Calculated properties

We ran DFT-r2SCAN on a titanium-for-hafnium substitution in AlB2-type HfB<sub>2</sub> (P6/mmm) (sublattice concentration 1/8) and found that its substitution energy is 0.08 eV.

We ran PET-MAD-S 1.6 (machine-learned potential) on MoPt2Ge3 (Pmc21) and found that its bulk modulus is 156 GPa.

We ran SOGGA on a (11-20)-oriented SrIn<sub>2</sub>P<sub>2</sub> surface (R-3m) (t<sub>film</sub> = 8.2 Å) and found that its ionization potential is 3.49 eV.

When a bismuth-for-niobium substitution in Rb<sub>2</sub>NbCl<sub>6</sub> (Fm-3m) (sublattice concentration 1/4) is calculated with r2SCAN+SOC, the substitution energy is 1.83 eV.

When Bi substituting for Si in high-pressure clinoenstatite (MgSiO3) (C2/c) (1 in 8) is calculated with DFT (LDA), the calculated widest gap near the Fermi level is 3.171 eV and the calculated gap between filled and empty levels is 0.151 eV. Experimentally, undoped MgSiO3 (enstatite, Pbca) has a band gap of 8.8 eV (300 K, normal-incidence specular reflectance).

When a neutral iron monovacancy (site 4 of 5) in Fe<sub>7</sub>Co (Pmmm) (32-atom host supercell, Co-rich regime) is calculated with DFT-PBEsol, the defect formation energy is 2.40 eV.

We ran r2SCAN+SOC on a (110)-oriented In<sub>3</sub>Te surface (P4/mmm) (t<sub>film</sub> = 13.9 Å) and found that its work function is 4.09 eV.

We ran r2SCAN+D3(BJ)-ATM+SOC on Rb<sub>3</sub>LuSc<sub>2</sub>Po<sub>6</sub> (C2/m) and found that its volume is 37.0 Å³ per atom.

We ran DFT-r2SCAN on Mg substituting for Sc in ScHfSb (P4/nmm) (1 in 8) and found that its density of states within about 0.4 eV of the Fermi level is 0.677 states/eV per atom.

We ran SOGGA on a (11-20)-oriented ordered Hf<sub>0.5</sub>Zr<sub>0.25</sub>Ti<sub>0.25</sub>N surface (P3m1) (t<sub>film</sub> = 6.2 Å) and found that its work function is 3.72 eV.

We ran r2SCAN+D3(BJ)-ATM on a (110)-oriented ordered RbMg<sub>0.5</sub>Cd<sub>0.5</sub>F<sub>3</sub> surface (Fm-3m) (t<sub>film</sub> = 6.0 Å) and found that its electron affinity is 3.62 eV.

We ran BEEF-vdW on a (100)-oriented Mn<sub>2</sub>Ga<sub>5</sub> surface (P4/mbm) (t<sub>film</sub> = 4.3 Å) (remark: doubtful) and found that its spin polarisation near the Fermi level is -22.38 %.

We ran r2SCAN+SOC on Sn substituting for Ga in Ir2ZnGa (Fm-3m) (1 in 8) (remark: doubtful: it includes the strain energy of another functional's geometry) and found that its substitution energy is 0.73 eV.

We ran DFT-HSE06 on Mg<sub>3</sub>WPt<sub>12</sub> (P4/mmm) and found that its density of states within about 0.4 eV of the Fermi level is 0.526 states/eV per atom.

When a (100)-oriented film of YMn2GeSi (thickness ~8 Å, Cr replacing the outermost Mn atoms) is calculated with DFT-HSE06, the density of states within about 0.2 eV of the Fermi level is 0.448 states/eV per atom, the spin polarisation near the Fermi level is 12.36 % and the largest spin moment on one atom is 3.620 μB.

We ran DFT (LDA) on Bi substituting for Pb in NiPbF6 (R-3) (1 in 4) and found that its net spin moment of the cell is 8.998 μB and its largest spin moment on one atom is 1.730 μB.